C10H5ClO3 in P-1 was studied in r2SCAN+rVV10, where its elastic stiffness C24 equals -2.4 GPa, its elastic stiffness C25 equals -0.2 GPa, its elastic stiffness C26 equals 1.3 GPa, its elastic stiffness C34 equals 6.2 GPa, its elastic stiffness C35 equals 1.0 GPa and its elastic stiffness C36 equals 0.5 GPa.